DFT results

1. rhombohedral Al3Cu (#166), (11-20)-oriented surface, 5.6 Å thick film: LDA (remark: doubtful: it includes the strain energy of another functional's geometry) specific surface energy 1.33 J m⁻²
2. monoclinic Te2V (#12), two-dimensional (2D) nanosheet, 1-layer-thick film: HSE03 computed band gap Eg 0.00 eV
3. Mg2SeTe (P4/mmm), (110) surface, 17.1 Å film: r2SCAN electron affinity (EA) 3.79 eV
4. trigonal C8Hf5Zr3 (#156): r2SCAN mean density of states in a window of roughly ±0.4 eV centred on EF 0.185 states/eV per atom
5. tetragonal GeS2SiY4 (#119), (100)-oriented surface, 5.6 Å thick film: r2SCAN computed band gap Eg 0.00 eV
6. tetragonal Mo5Ti2V (#139), neutral vanadium vacancy, 32-atom supercell, referenced to the pure elements: r2SCAN formation enthalpy 3.61 eV
7. Mg3Ni4P4 (C2/m), Cu substituting for Ni, 1 in 12: PBEsol mean density of states in a window of roughly ±0.4 eV centred on EF 0.405 states/eV per atom
8. InScO3 (P63/mmc): PBEsol cell volume per atom 12.8 Å^3/atom
9. monoclinic Ge9Si7 (#8), neutral silicon vacancy (site 1 of 7), 48-site supercell, μ_Si at the Si-rich limit: PET-MAD-S 1.6 (machine-learned potential) formation enthalpy 2.88 eV
10. monoclinic GeSe4Sn (#7): HSE06 lattice parameter along the a axis 6.571 Å, b-axis length 8.711 Å, lattice parameter c 6.570 Å
11. rhombohedral NbS8Zr3 (#166): r²SCAN+rVV10 mean density of states in a window of roughly ±0.4 eV centred on EF 0.331 states/eV per atom
12. Y5ScN6 (C2/m), (010) surface, 15.3 Å film: HSE06 electron affinity (EA) 1.91 eV
13. NbPd (P4/mmm), (101) surface, 6.9 Å film: r2SCAN specific surface energy 2.10 J m⁻²
14. orthorhombic Ga2Mg3Zn3 (#63), (010)-oriented surface, 10.2 Å thick film: PBEsol specific surface energy 0.81 J m⁻²
15. monoclinic AlCsF4H4O2 (#15), neutral hydrogen vacancy (site 2 of 2), supercell of 24 atoms: HSE06 computed maximum gap around the Fermi energy 4.920 eV, computed HOMO-LUMO energy gap ΔEHL 3.529 eV, net magnetic moment of the simulation cell (spin only) 1 μ_B
16. tetragonal AsCdK (#129), (100)-oriented surface, 4.5 Å thick film: r2SCAN computed direct band gap 0.821 eV